Computed values

[HISS + transition-state theory with a kT/h prefactor] a Si dangling bond (backed by two O and one Si) near the interface of SiO2 on Si(110), 1.4 Å into the amorphous SiO2 from interface 1, total charge 0, reaction: among the atoms of Si• + H2S, a step that breaks S-H and forms Si-H (remark: one path at one site in one model; a more direct path may be much lower; the products have a lower arrangement; not checked against measurements): log10 of the zero-point-corrected reverse rate per second (at 125 °C) = 7.8, log10 of the zero-point-corrected reverse rate per second (at 400 °C) = 10.1
[DD-PBE0 on HSE06 geometries] HfO2 (hafnium oxide) [Pca2_1, #29], H interstitial defect adjacent to Sr at the Hf position, charge 0, spin 1/2, about C1 symmetry, nucleus: O with 1 O at 2.06 Å and 4 Hf at 2.18 to 2.32 Å, 2.06 Å from the atom with the most spin (remark: this charge is never the stable one; the electron may be partly the host's own): isotropic ¹⁷O hyperfine coupling a = -75.6 MHz, axial ¹⁷O hyperfine coupling b (A∥ = a + 2b) = -59.7 MHz, quadrupole coupling eQVzz/h of ¹⁷O = -5.55 MHz, net spin on the atom (in its Voronoi cell) = 0.361 electrons
[r2SCAN meta-GGA] W on Ga's site near the interface of amorphous HfO2 on amorphous InGa3Zn2O8, 0.9 Å into the amorphous InGa3Zn2O8 from interface 2, at a site bonded to 4 O, Fermi level at the VBM of amorphous InGa3Zn2O8, against bcc W and α-Ga (remark: one site in one model; not checked against measurements): formation energy (charge +1) = 0.08 eV, formation energy (charge 0) = 2.51 eV
[transition-state theory on r²SCAN+rVV10 with PBEsol's prefactor] isolated Ru atom adsorbed on Rh(111) covered by two pseudomorphic Co overlayers (remark: not checked against measurements; the search for paths was incomplete; a lower site may have been missed; it's partly embedded in the top layer; functionals disagree on its spin; the added element's arrangement is assumed; the prefactor is assumed, and may be tenfold off): rate per path of exchange with a surface atom (25 °C) = 9200 s⁻¹, rate per path of exchange with a surface atom (100 °C) = 500000 s⁻¹, rate per path of exchange with a surface atom (250 °C) = 4.7e+07 s⁻¹, rate per path of exchange with a surface atom (400 °C) = 5.8e+08 s⁻¹